Computed values

Formula; System; Method; Result
third intermediate in the aqueous cleavage of the Ge-N bond of Ge(OH)3-NHGeH3 (a cluster model of germanium oxynitride) by OH⁻; "3 further explicit waters, etchant at 1 mol/L, associative path; at this point: adduct"; B3LYP-D4/C-PCM; Ge-N distance (bond to the leaving group) 2.132 Å
first transition state in the aqueous cleavage of the Ge-N bond of Ge(OH)3-NH2 (a cluster model of the oxidised surface of a nitride of Ge) by H2O2 (keeping its O-O bond); "3 further explicit waters, etchant at 1 mol/L, associative path; at this point: Ge-O forms and 2 H transfers"; B3LYP-D4/C-PCM; "Ge-N distance (bond to the leaving group) 2.016 Å; magnitude of the imaginary frequency 1019 cm-1; Ge-O distance (forming bond) 2.080 Å; angle between the forming bond and the bond to the leaving group 176 degrees"
first transition state in the aqueous cleavage of the Ge-N bond of Ge(OH)3-NHGe(OH)3 (a cluster model of the oxidised surface of a nitride of Ge) by water; "3 further explicit waters, in pure water, associative path; at this point: Ge-O forms"; B3LYP-D4/C-PCM; "Ge-N distance (bond to the leaving group) 1.942 Å; magnitude of the imaginary frequency 62 cm-1; Ge-O distance (forming bond) 2.835 Å; angle between the forming bond and the bond to the leaving group 163 degrees"